{"formula": "Ba₂CrNbO₆", "sg": "R3m, No. 160", "xc": "r²SCAN", "formation energy [eV per atom]": -3.02}
{"formula": "RbPd₃TlPb₄", "sg": "P6/mmm, No. 191", "xc": "r²SCAN", "volume [Å³ per atom]": 28.6}